r2SCAN-D4//ωB97X-D3(BJ) run on dissociative (e,2e) reaction of gas-phase PdOF leading to neutral PdF and the O⁺ ion (remark: not checked against measurements) finished: thermochemical threshold at 0 K = 17.24 eV
optB88-vdW//rev-vdW-DF2 run on COH adsorbed on the Si-terminated Mo5Si3(110) surface (remark: the same calculation in rev-vdW-DF2 missed its lab check) finished: E_f [CH4(g)/H2O(g)/H2(g) reference] = 1.37 eV
LDA run on charge-compensated Al/Ga co-doped polar orthorhombic Hf0.5Zr0.5O2 (Pca2_1) with Al on 3.12% and Ga on 3.12% of cation sites and vacancies on 1.56% of O sites, stress-free, one quasi-random Hf15Zr15AlGaO63 cell (remark: not checked against measurements) finished: computed band gap (counting any defect levels) = 3.60 eV
scalar-relativistic r2SCAN run on an isolated pair of neutral Cu and I atoms, lowest electronic state found, spin-unrestricted finished: ⟨S²⟩(R = 0.3 Å) = 0.00, ⟨S²⟩(R = 0.35 Å) = 2.00, ⟨S²⟩(R = 0.4 Å) = 1.00, ⟨S²⟩(R = 0.45 Å) = 2.00, ⟨S²⟩(R = 0.5 Å) = 2.01, ⟨S²⟩(R = 0.6 Å) = 2.01
RPBE run on Cu substituting for Al at the coincidence interface of Al-terminated θ-CuAl2(001) with TiN(001), one antisite atom per 0.72 nm², matched at 1:4 surface cells, rotated by 0°, TiN strained by 0.3% and 0.3% (remark: the same calculation in r2SCAN missed its lab check; an idealized interface, with no sites tried inside the TiN) finished: work-of-separation change per antisite atom, Rice–Wang, TiN fracture surface (embrittling if negative) = 2.43 eV
r2SCAN+rVV10 run on bare Mo(110), surface Mo atom (bonded to 10 Mo, and to O of the adsorbate; 0.2 Å above the adsorbate-free surface's top heavy atom; one of 2 alike) beside intact adsorbed Mo(CO)6, coverage 0.89 per nm² (remark: partly dissociated, with a bond stretched by over 18%) finished: d_min(Mo–Mo) = 2.61 Å, longest Mo-Mo bond distance = 3.19 Å, distance from surface Mo to the bonded O atom of the adsorbate = 2.35 Å
LC-ωPBE-D3(BJ)/SMD//B3LYP-D4 run on the aqueous cleavage of the Ge-O bond of Ge(OH)2F-OSiH3 (a cluster model of SiGe's oxide) by H3PO4, 3 further explicit waters, etchant at 1 mol/L, associative path (remark: this method missed its lab check; the change with temperature is unreliable) finished: log10 k (Eyring, per bond, k in s⁻¹, 80 °C, 1 M etchant) = 3.8, log10 k (Eyring, per bond, k in s⁻¹, 160 °C, 1 M etchant) = 3.4
HSE06 on r2SCAN geometries run on amorphous In-Zn oxide (In:Zn = 1:5), Zn atom (bonded to 4 O; 3.44 Å from the defect) at an O vacancy holding one H (charge -1; as H on metal; the missing O was bonded to 4 Zn; nearest metals Zn at 1.8 Å, Zn at 1.9 Å, Zn at 2.2 Å, Zn at 2.8 Å and Zn at 3.4 Å) (remark: such values missed their lab check; a learned potential made the glass; it may ionize in a larger cell; metals trap two of the electrons, and in HSE06 such forms are almost never as stable as charge +1) finished: ⁶⁷Zn quadrupolar coupling constant C_Q = 22.9 MHz
RPBE on r2SCAN geometries run on zirconium boride (ZrB2) in P6/mmm, Al diffusing interstitially (remark: not checked against measurements; may not be converged with the cell's size; a lower path may be missing) finished: highest saddle-point energy along the Al diffusion path relative to bulk Al = 12.04 eV
TASK on r2SCAN geometries run on InGaZnO4 (space group R3m) doped with 3.1×10²¹ cm⁻³ Al on 25% of the Zn sites, crystal with Ga and Zn in separate layers, periodic array of neutral dopants, at the undoped r2SCAN lattice, no spin-orbit coupling (remark: not checked against measurements) finished: ε_F − ε_c for rigid undoped-host bands at matched electron concentration = 1.899 eV, rigid-band DOS at E_F of the host at the same n-type carrier concentration = 3.3e+21 per eV per cm³
r2SCAN run on a-InGaZnO4 model prepared by cooling at 3 K/ps, O atom (neighbours In at 2.19 Å (which has 4 O), In at 2.20 Å (5 O), In at 2.22 Å (5 O), In at 2.30 Å (6 O); 2.65 Å from the defect) at an O vacancy holding one H (charge +1; as H on metal; the missing O was bonded to 2 In and 1 Zn; nearest metals Zn at 1.8 Å, In at 2.1 Å, In at 2.1 Å, Ga at 3.3 Å and Zn at 3.5 Å) (remark: such values missed their lab check; a learned potential made the glass) finished: nuclear quadrupole coupling constant C_Q of ¹⁷O = 3.25 MHz, quadrupolar asymmetry = 0.38
PBEsol on HSE06 geometries run on α-quartz SiO2 in P3221, Ir on Si's site, charge -3, spin 1, about C1 symmetry, nucleus: Si with 3 O at 1.66 to 1.68 Å and 1 Ir at 2.23 Å, 2.23 Å from the atom with the most spin (remark: the ground state is unsure; the isotropic part lacks core polarization) finished: isotropic hyperfine constant a(²⁹Si) = 13.9 MHz, ²⁹Si anisotropic hyperfine parameter b (with A∥ = a + 2b) = -1.02 MHz
optB88-vdW//rev-vdW-DF2 run on TiI4 on Si-terminated C54-TiSi2(111) (remark: the same calculation in rev-vdW-DF2 missed its lab check on binding energies; some starts fell apart, so it may be short-lived) finished: ΔG_ads (harmonic approximation, 200 °C, 10 Pa) = -0.07 eV, ΔG_ads (harmonic approximation, 300 °C, 10 Pa) = 0.20 eV, ΔG_ads (harmonic approximation, 400 °C, 10 Pa) = 0.47 eV
RPBE//rev-vdW-DF2 run on reaction Ru(cymene)(chd)* → Ru(cyclo[C(CH(CH3)2)CHCHC(CH2)CHCH])(chd)* + H* on Ru(0001) precovered with 5.7 NH per nm², 1.59 nm² cell, chd: 1,3-cyclohexadiene, cymene: p-cymene (remark: the reactant is unbound in this method, so this means little) finished: activation energy (E_a) relative to the adsorbed reactant state = 1.90 eV
r2SCAN + spin-orbit coupling + Boltzmann transport with a constant mean free path run on BaAg5 in P6/mmm, r2SCAN structure (remark: the same calculation in r2SCAN missed its lab check; a component's sign depends on the scattering that is assumed; so anisotropic that a polycrystal's value can lie far from the mean) finished: ordinary low-field Hall coefficient R_H for B ∥ a at 295 K (negative for electrons) = -1.67 ×10⁻¹⁰ m³/C, low-field ordinary Hall coefficient R_H at 295 K for B ∥ c = -5.96 ×10⁻¹⁰ m³/C, low-field ordinary Hall constant at 295 K, averaged over field directions (positive if hole-like) = -3.10 ×10⁻¹⁰ m³/C
PBEsol run on α-Cr2Ti (remark: not checked against measurements) finished: (ħω_p)² = 18.2 eV²
RPBE on r2SCAN geometries run on CoSi2 in Fm-3m, interstitial Mg (remark: not checked against measurements) finished: solution energy of Mg relative to bulk Mg = 1.41 eV
PBE0-D3(BJ)//ωB97X-D3(BJ) run on the gas-phase dissociation CoOI2 → CoI2 + O (remark: not checked against measurements; a ground state's spin is unsure; an electronic state is unsure) finished: bond dissociation energy (BDE) at 0 K = 1.87 eV
HSE06 run on rutile titanium(IV) oxide in P4_2/mnm, Ag on the Ti site (Ag_Ti), net spin 0 μB at charge +1 and 1 μB at charge 0 (remark: the same atoms are lower as another defect; depends on the cell's size; such energies were too low in their lab check) finished: vertical PL energy, conduction band electron captured by the defect at q = +1 = 1.82 eV
optB88-vdW//rev-vdW-DF2 run on elementary step cyclo[C(O)CH2CHCHCHCHCHCH]* → cyclo[C(O)CHCHCHCHCHCHCH]* + H* on the Cu(111) surface (remark: the same calculation in rev-vdW-DF2 missed its lab check) finished: activation energy (E_a) relative to the adsorbed reactant state = 1.12 eV, TS energy vs. gas-phase reactant = 0.01 eV
r2SCAN run on zinc blende boron monophosphide in F-43m, Cl on the P site (Cl_P), charge +2 finished: interatomic separation r(Cl-B) for the 4 B atoms closest to Cl = 2.20 Å, Cl–B stretching force constant for the 4 nearest B neighbors = -2.2 eV/Å²
DD-r2SCAN run on o-hafnium(IV) oxide in Pca2_1, F on the O site (F_O), on the O site with 3 Hf neighbours at a mean 2.10 Å, net spin 1 μB at charge 0 and 0 μB at charge -1, in a metastable form at charge 0 (remark: one charge is never the lowest (negative U); such barriers missed their lab check, and real ones can be far lower) finished: classical e⁻ capture barrier (CCD curve crossing, q_initial = 0) = 0.00 eV, E_b (Marcus), electron capture, q = 0 = 0.01 eV
rev-vdW-DF2//r2SCAN+rVV10 run on bare W(110) surface, reaction RuCp2 → Ru(C5H5)* + C5H5* (dissociative adsorption), 1.13 nm² cell (remark: r2SCAN+rVV10 missed its lab check on barriers; a lower path may exist; the saddle may be that of another motion) finished: forward reaction barrier from the adsorbed state = 0.98 eV, saddle-point energy relative to the separated reactants = 0.07 eV, energy barrier of the reverse step = 4.54 eV, overall activation energy, largest rise from any state to a later one = 0.98 eV
rev-vdW-DF2 run on OBO/Ir(111) adsorption system (remark: this method missed its lab check) finished: E_f [H2O(g)/BH3(g)/H2(g) reference] = -2.23 eV
r2SCAN+rVV10 run on (0001)-oriented β-Si3N4 with 6.0 NH2 and 6.0 NH surface species per nm², band of the N-H stretch of weakly hydrogen-bonded NH bonded to two Si (2 modes per cell) at the reacting site before the step N-H* + MoCl5 → N-MoCl4* + HCl, 1.5 nm² cell finished: mean length of the bonds involved in the stretch = 1.021 Å, longitudinal interatomic force constant (Cartesian IFC) of the bond = 38.1 eV/Å², hydrogen-bonding distance r(H···N) = 2.24 Å
r2SCAN+rVV10 run on ZnEt2 adsorbed on hydroxylated β-Ga2O3(010), with 5.8 terminal OH and 5.8 bridging OH per nm², coverage 0.73 per nm², intact finished: shortest Zn(adsorbate)-O(surface) bond length = 2.40 Å, largest change in d(Zn–C) from the free to the adsorbed molecule = 0.043 Å
r2SCAN on r2SCAN+rVV10 geometries run on bare, unpassivated (110) NiAl, surface Ni atom (bonded to 6 Al and 4 Ni, and to Ti of the adsorbate; 0.1 Å below the adsorbate-free surface's top heavy atom) beside intact adsorbed TiI4, coverage 1.08 per nm² (remark: at best metastable, as a reacted form is lower) finished: ground-state Bader charge of Ni = -2.08 e, Bader charge of Ni with the core hole (hole charge included) = -1.36 e
r2SCAN ΔSCF on HSE06 geometries run on GeO2-on-germanium system with (111) substrate orientation, O atom (bonded to 2 Ge at 1.73 to 1.74 Å with an angle of 142°; 5.7 Å into the amorphous GeO2 from the interface) in a stack (remark: atoms' shifts narrowly missed their lab check; one small model of the interface) finished: O 1s binding energy shift relative to the average inside the amorphous GeO2 = -0.02 eV
r2SCAN-D4//ωB97X-D3(BJ) run on gas-phase reaction CoCp(CO) + SiH3NHSiH3 → CoH(N(SiH3)2)Cp(CO), second reactant: a molecular model of an imide bridge; surface modeled: silicon nitride (remark: not checked against measurements) finished: ΔH‡ (298 K, singlet path, vs. separated reactants) = 22.5 kJ/mol
r2SCAN+rVV10 with PBEsol's Born charges and ε∞ run on perovskite-structured LaAlO3, (001) film at +2% biaxial strain, space group Imma, pseudocubic axes a ≤ b, single domain at 0 K and fixed strain (remark: not checked against measurements) finished: mean zero-frequency dielectric permittivity ε(0) = 29.2, zero-frequency dielectric constant for E ⊥ film plane = 24.0, a-axis static dielectric constant = 31.8, static relative permittivity along the b axis = 31.8, static permittivity ε_c = 24.0
B3LYP-D4/C-PCM with 12 explicit outer waters run on [Sn(C3H4N2)(H2O)3]2+ cation in aqueous media, seesaw, singlet, ligand bound by 1 ring N, protonated at ring N; ligand, in any protonation state: pyrazole finished: d_av(Sn–N_ring) = 2.308 Å, average Sn–OH₂ bond length = 2.359 Å, number of hydrogen bonds accepted from the solute by outer-shell water molecules = 7, number of H-bonds accepted from outer-shell waters = 2
optB88-vdW//rev-vdW-DF2 run on the reaction CH3OH* → CH2OH* + H* on Rh(111) precovered with 7.0 Cl per nm², 1.01 nm² cell (remark: not checked against measurements) finished: reaction energy with each species adsorbed separately = 0.56 eV